Simulation summary

Crystal, System, Theory, Remark, ZPE(gas) − ZPE(crystal) [kJ/mol]
sublimation Cd2(C7H14NS2)4(s) → Cd2(C7H14NS2)4(g) (C7H14NS2 has SMILES CC(C)N(C(=S)[S-])C(C)C), "molecular solid, P21/c, 2 f.u. per primitive cell", rev-vdW-DF2, this method missed its lab check on differences between like compounds, -4.1
sublimation Al3(C6H18PSi2)3H6(s) → Al3(C6H18PSi2)3H6(g) (C6H18PSi2 has SMILES C[Si](C)(C)[P-][Si](C)(C)C), "molecular crystal, space group P63", rev-vdW-DF2, this method missed its lab check on differences between like compounds, -4.2